Computed values

MnBi in P6_3/mmc, (10-10) face, 3.7 Å thick film by GGA-PBEsol → vacuum work function 4.22 eV
RbScO2 in R-3m, (11-20) face, 8.0 Å thick film by GGA-PBE (remark: doubtful: it includes the strain energy of another functional's geometry) → surface energy σ 0.67 J/m^2
TaMoSe4, isolated sheet by r²SCAN → vacuum work function 5.60 eV
PtNiCuAl2 in P3m1 by GGA-PBEsol → volume per atom 14.3 Å³ per atom
TlAs in F-43m, (110) face, 11.2 Å thick film by GGA-PBEsol (remark: doubtful: the gap is so narrow that the bands may be crossed or inverted) → calculated E_g 0.08 eV
Sr2PbO4-type Cd2SnO4, (010) face, 10.0 Å thick film by GGA-PBEsol → ionisation energy 5.98 eV
TiO2 in P6_222, (10-11) face, 3.9 Å thick film by GGA-PBE → ionisation energy 7.30 eV [experimental value: TiO2 (phase not stated): ionisation energy 7.3 eV]
ordered GaP0.8As0.2 in Cm, (010) face, 3.9 Å thick film by HSE06@PBE → ionisation energy 5.94 eV
BeZn2S2Te in Imm2, (010) face, 3.9 Å thick film by HSE06@PBE → ionisation energy 5.22 eV
PbGe in F-43m by PET-OMAD-S (machine-learned potential) → volume per atom 31.6 Å³ per atom
InScTe3 in Cm, isolated sheet, 1 ML by LDA (remark: doubtful) → electron affinity 4.99 eV
hexagonal GeSb4Te7 in P-3m1, neutral O interstitial defect (O_i), calculated in a cell of 36 atoms by rev-vdW-DF2 → largest atomic shift in the host crystal 0.497 Å